We ran DFT (r2SCAN) on Sb₃AsSe₆ (space group R3) and found that its density is 4.44 g/cc, its formation energy ΔEcp relative to the most competing phases is 42 meV per atom and its cohesive energy per atom is 2.78 eV/atom.
When Y3ScO6 (space group R-3) is calculated with DFT (r2SCAN), the density is 4.80 g/cc, the formation energy ΔEcp relative to the most competing phases is -4 meV per atom and the cohesive energy per atom is 7.20 eV/atom.
We ran DFT (r2SCAN) on L12 NpGa₃ and found that its density is 9.57 g/cc, its formation energy ΔEcp relative to the most competing phases is 57 meV per atom, its cohesive energy per atom is 3.65 eV/atom and its total DOS at the Fermi energy is 0.49 per eV per atom.
When LaRuGe (space group P4/nmm) is calculated with DFT (r2SCAN), the density is 7.79 g/cc, the formation energy ΔEcp relative to the most competing phases is -23 meV per atom, the cohesive energy per atom is 5.45 eV/atom and the total DOS at the Fermi energy is 0.81 per eV per atom.